DFT results

| Formula | Symmetry | Functional | Remark | ΔHf [eV atom⁻¹] |
|---|---|---|---|---|
| IrAuSn4 | P4/mmm | HSE06 hybrid DFT | - | -0.2 |
| tetragonal InZnZrHf | I4/mmm | rev-vdW-DF2 | - | -0.3 |
| rhombohedral Zn5CdS6 | R3m | HSE06 hybrid DFT | doubtful: it includes the strain energy of another functional's geometry | -0.9 |
| CdSnZn2Te4 | C2/m | r2SCAN+SOC | doubtful: it includes the strain energy of another functional's geometry | -0.3 |
| hexagonal SnCuSr | P63/mmc | optB88-vdW | - | -0.4 |
| KNaGe2H6 | Pm | PET-OMat-S (machine-learned potential) | doubtful: it relaxed to a cell whose proportions differ from the given one's by over 8% | -0.1 |
| Ga2Al2P3N | P3m1 | SevenNet-0 (machine-learned potential) | - | -0.4 |
| cubic InIrZrMg | F-43m | TM | - | -0.5 |
| monoclinic Pb2Ag2S3 | C2/m | rVV10 | doubtful: it includes the strain energy of another functional's geometry | -0.4 |
| orthorhombic ordered In0.5Ga0.5As0.25Sb0.75 | Pmm2 | rev-vdW-DF2 | doubtful: it includes the strain energy of another functional's geometry | -0.1 |
| orthorhombic NbZr2N3 | Immm | DFT (PBEsol) | - | -1.7 |
| monoclinic ordered Sr0.5Ca0.5C2N2S2 | C2 | r2SCAN meta-GGA | - | -0.6 |